Calculated properties

compound & space group & case & theory & remark & result & expt. \\
\hline
MgNiSn$_{2}$O$_{6}$ & No. 146 & - & r²SCAN+rVV10 & doubtful & reciprocal of the direction-averaged inverse hole effective mass 2.199 mₑ & - \\
MgTiSi$_{2}$O$_{7}$ & No. 5 & - & PBEsol & - & reciprocal of the direction-averaged inverse hole effective mass 1.984 mₑ; median photon energy of the optical transitions 8.452 eV & - \\
ε-tellurium(IV) iodide & - & [001] axis strained uniaxially by +2.25% & rev-vdW-DF2 & - & reciprocal of the direction-averaged inverse hole effective mass 1.401 mₑ; E(ε) − E(0) 0.983 meV/atom; uniaxial stress σ (positive in tension) 0.352 GPa & - \\
C$_{22}$H$_{12}$N$_{2}$O$_{2}$S & No. 2 & under 1 GPa & PBEsol+D3(BJ) & doubtful & reciprocal of the direction-averaged inverse hole effective mass 5.613 mₑ & - \\
ordered Hg$_{0.4}$Mg$_{0.6}$S$_{0.8}$Se$_{0.2}$ & No. 160 & under +1.5% shear between [11$\bar{2}$0] and [0001] & SCAN+rVV10 & - & reciprocal of the direction-averaged inverse hole effective mass 0.321 mₑ & - \\
MgO (magnesium monoxide) & - & - & r²SCAN+rVV10 & - & reciprocal of the direction-averaged inverse hole effective mass 0.886 mₑ & - \\
C$_{23}$H$_{12}$F$_{3}$NO$_{6}$S$_{4}$ & No. 2 & - & LDA & - & reciprocal of the direction-averaged inverse hole effective mass 5.084 mₑ & - \\
Ge$_{2}$AlTaO$_{6}$ & No. 148 & - & r²SCAN+rVV10 & - & reciprocal of the direction-averaged inverse hole effective mass 0.585 mₑ & - \\
Pb2Zn3STe4 & R3m & on the lattice of Cd2Zn3STe4 & PBEsol & - & reciprocal of the direction-averaged inverse hole effective mass 0.357 mₑ & - \\
ZrSiC2 & P3m1 & +0.75% biaxial strain in the (0001) plane & r²SCAN & - & reciprocal of the direction-averaged inverse hole effective mass 0.382 mₑ; E(ε) − E(0) 1.316 meV/atom; average of the two in-plane principal stresses (tension taken as positive) 2.128 GPa & - \\
α-stannous selenide & - & under +1.12% shear between [010] and [001] & r²SCAN+rVV10 & - & reciprocal of the direction-averaged inverse hole effective mass 0.316 mₑ; E(ε) − E(0) 0.368 meV/atom; shear stress 0.384 GPa & unstrained SnSe (orthorhombic, Pnma): hole mass = 0.15 m_e (density-of-states) \\
BaSrTi2Sn4O12 & I4mm & -1% biaxial strain in the (001) plane & PBEsol & - & reciprocal of the direction-averaged inverse hole effective mass 0.750 mₑ; E(ε) − E(0) 0.628 meV/atom; average of the two in-plane principal stresses (tension taken as positive) -0.671 GPa & - \\
MgLa$_{2}$ZrO$_{6}$ & No. 148 & (0001)-plane biaxial strain: +1% & GAM & - & reciprocal of the direction-averaged inverse hole effective mass 1.201 mₑ; E(ε) − E(0) 1.990 meV/atom; average of the two in-plane principal stresses (tension taken as positive) 3.054 GPa & - \\
CsNaMnH$_{6}$ & No. 216 & - & N12-SX & doubtful & reciprocal of the direction-averaged inverse hole effective mass 1.734 mₑ & - \\
FeSbTe & P21/c & - & revTPSS & - & reciprocal of the direction-averaged inverse hole effective mass 0.711 mₑ & - \\
C$_{12}$H$_{16}$CdN$_{2}$Se$_{8}$ & No. 12 & - & PBEsol+D3 & - & reciprocal of the direction-averaged inverse hole effective mass 1.738 mₑ & - \\